{"compound": "Si on Ir's site in amorphous Ir45Ta55", "system": "mean over sites", "method": "PBEsol on r2SCAN geometries", "remark": "not checked against measurements; a learned potential made the glass; only 2 sites gave a value", "E_sub (vs. bulk Si and bulk Ir) [eV]": 0.02}